{"formula": "Pt3PdS4", "sg": "Fmmm", "xc": "DFT-r2SCAN", "ρ_calc [g cm⁻³]": 9.091, "average nearest-neighbour interatomic distance [Å]": 2.322, "lattice parameter along the a axis [Å]": 6.991, "lattice constant b [Å]": 6.991, "unit-cell parameter c [Å]": 12.26, "average bond length from Pt to its 4 closest atoms [Å]": 2.321}
{"formula": "monoclinic InGaO3", "sg": "C2/m", "xc": "DFT-PBE", "ρ_calc [g cm⁻³]": 6.014, "average nearest-neighbour interatomic distance [Å]": 1.923, "lattice parameter along the a axis [Å]": 13.20, "lattice constant b [Å]": 3.265, "unit-cell parameter c [Å]": 6.087, "lattice angle β of the conventional cell [°]": 101.8}
{"formula": "Ru2CuSc3", "sg": "P-3m1", "xc": "DFT-PBE", "ρ_calc [g cm⁻³]": 6.626, "average nearest-neighbour interatomic distance [Å]": 2.777, "lattice parameter along the a axis [Å]": 4.559, "unit-cell parameter c [Å]": 5.577, "average bond length from Ru to its 8 closest atoms [Å]": 2.786, "average bond length from Cu to its 8 closest atoms [Å]": 2.800}
{"formula": "TiHfSi2Ge2", "sg": "P2", "xc": "DFT-r2SCAN", "ρ_calc [g cm⁻³]": 7.452, "average nearest-neighbour interatomic distance [Å]": 2.597, "lattice parameter along the a axis [Å]": 6.166, "lattice constant b [Å]": 5.011, "unit-cell parameter c [Å]": 6.171, "lattice angle β of the conventional cell [°]": 91.40}
{"formula": "NbTa3P4", "sg": "C2", "xc": "DFT-PBEsol", "ρ_calc [g cm⁻³]": 10.16, "average nearest-neighbour interatomic distance [Å]": 2.514, "lattice parameter along the a axis [Å]": 4.687, "lattice constant b [Å]": 11.30, "unit-cell parameter c [Å]": 4.687, "lattice angle β of the conventional cell [°]": 90.09}
{"formula": "Hf2ZrTiO8", "sg": "I-42m", "xc": "DFT-PBE", "ρ_calc [g cm⁻³]": 7.745, "average nearest-neighbour interatomic distance [Å]": 1.983, "lattice parameter along the a axis [Å]": 5.045, "unit-cell parameter c [Å]": 10.51, "average bond length from Hf to its 4 closest atoms [Å]": 2.047, "average bond length from Ti to its 4 closest atoms [Å]": 1.863}
{"formula": "Ga3AsSbP", "sg": "Cm", "xc": "DFT-PBEsol", "ρ_calc [g cm⁻³]": 5.140, "average nearest-neighbour interatomic distance [Å]": 2.421, "lattice parameter along the a axis [Å]": 20.97, "lattice constant b [Å]": 4.043, "unit-cell parameter c [Å]": 6.659, "lattice angle β of the conventional cell [°]": 90.01}
{"formula": "CoFeW4B4", "sg": "C2/m", "xc": "DFT-PBE", "ρ_calc [g cm⁻³]": 14.31, "average nearest-neighbour interatomic distance [Å]": 2.105, "lattice parameter along the a axis [Å]": 7.796, "lattice constant b [Å]": 4.578, "unit-cell parameter c [Å]": 6.359, "lattice angle β of the conventional cell [°]": 114.0}